First-principles data

| crystal | symmetry | system | functional | result |
|---|---|---|---|---|
| Ge9Si | Cm | neutral Si interstitial, 30-atom cell | LDA | calculated E_LUMO − E_HOMO 0.000 eV |
| monoclinic hafnium titanate | Pc, no. 7 | - | GGA-PBEsol | minimum nearest-neighbour distance 1.830 angstrom |